At the RPBE//r2SCAN+rVV10 level, a neutral Te atom on Ge's site in Cl-covered Ge(001)-2×1 (1.28 nm² cell) (remark: r2SCAN+rVV10 missed its lab check) shows a segregation energy from the ninth atomic layer to the top atomic layer, with that site's Cl released to the gas as ½ Cl2, negative if favourable of -0.52 eV.
At the RPBE//r2SCAN+rVV10 level, a neutral Bi atom on Ge's site in Cl-covered Ge(001)-2×1 (1.28 nm² cell) (remark: r2SCAN+rVV10 missed its lab check) shows a segregation energy from the ninth atomic layer to the top atomic layer, with that site's Cl released to the gas as ½ Cl2, negative if favourable of -0.58 eV.